At the r²SCAN+rVV10 level, the (01-12) surface of TlCu3In6SiTe13 (space group R3) (remark: may be polar) shows a surface energy γ of 0.4 J m⁻².
At the DFT (r2SCAN) level, a monoclinic Ca2Sc4SiSe5(11-2) slab (space group No. 10) shows a surface energy γ of 0.6 J m⁻².
According to DFT (r2SCAN), an orthorhombic Hf2TaAl(110) slab (space group No. 63) has a surface energy γ of 2.0 J m⁻².
According to DFT (r2SCAN), the (1-10) surface of Rb3As4OCl6F7 (space group P1) has a surface energy γ of 0.1 J m⁻².
According to DFT (r2SCAN), a tetragonal Cs2Zn2As2Cl(103) slab (space group No. 139) has a surface energy γ of 0.3 J m⁻².
At the r²SCAN+rVV10 level, a monoclinic Hg2Cd2GeS6(10-1) slab (space group No. 9) (remark: perhaps lowered by a distortion) shows a surface energy γ of 0.5 J m⁻².
At the DFT (r2SCAN) level, a hexagonal Cs3Bi2V3O12(0001) slab (space group No. 173) (remark: may be polar) shows a surface energy γ of 0.4 J m⁻².
According to r²SCAN+rVV10, a rhombohedral NaIrSe2(0001) slab (space group No. 166) has a surface energy γ of 0.7 J m⁻².
According to DFT (r2SCAN), a rhombohedral ordered Hg0.5Cd0.5Te(11-20) slab (space group No. 160) has a surface energy γ of 0.2 J m⁻².
According to DFT (r2SCAN), a tetragonal CaAu4Zn2(211) slab (space group No. 139) has a surface energy γ of 0.8 J m⁻².
At the r²SCAN+rVV10 level, a trigonal GaSeCl(11-20) slab (space group No. 156) shows a surface energy γ of 0.5 J m⁻².
At the DFT (r2SCAN) level, a monoclinic Gd2CuTiO6(12-1) slab (space group No. 11) shows a surface energy γ of 1.3 J m⁻².
According to DFT (r2SCAN), a triclinic ScTi(BO3)2(112) slab (space group No. 2) has a surface energy γ of 0.9 J m⁻².
According to r²SCAN+rVV10, a trigonal Hg2Sn(01-12) slab (space group No. 164) (remark: perhaps lowered by a distortion) has a surface energy γ of 0.4 J m⁻².
According to DFT (r2SCAN), a triclinic Rb4TlZr7Ti4Nb7O42(100) slab (space group No. 1) (remark: may be polar) has a surface energy γ of 0.3 J m⁻².
At the DFT (r2SCAN) level, the (100) face of InSb (indium monoantimonide) shows a surface energy γ of 0.6 J m⁻².